DFT results

formula, space group, functional, calculated band gap [eV], experiment
K2NaInSb2, "Cmce, no. 64", HSE06, 1.3, -
CaNbOCl5, "P1, no. 1", HSE06, 3.2, -
cesium hydride, "Pm-3m, no. 221", DD-RSH-CAM with spin-orbit coupling, 4.8, CsH (Fm-3m): band gap 4.4 eV (at zero pressure)
Pb2SeBr2, "Pnma, no. 62", HSE06, 2.4, -
K2TaSbO6, "P23, no. 195", HSE06, 4.9, -
GaGeSe, R-3m, G0W0 with spin-orbit coupling, 1.3, -
α-mercury(II) iodide, "P4_2/nmc, no. 137", HSE06, 2.1, band gap 2.13 eV (300 K)
Pb2SiO4, R3, DD-r2SCANH with spin-orbit coupling, 5.2, -